GGA-PBEsol run on O3-type sodium thiochromite(11-20) surface [R-3m], 5.3 Å film finished: surface energy σ = 0.84 J/m^2
r²SCAN run on MoGe2 [Pnma], (100) surface, 9.5 Å film (remark: doubtful: it includes the strain energy of another functional's geometry) finished: surface energy σ = 1.92 J/m^2
GGA-PBEsol run on InGaPAs [R3m], (11-20) surface, 8.1 Å film finished: surface energy σ = 0.55 J/m^2
r²SCAN run on 3R-copper indium oxide(11-20) surface, 8.4 Å film finished: surface energy σ = 1.09 J/m^2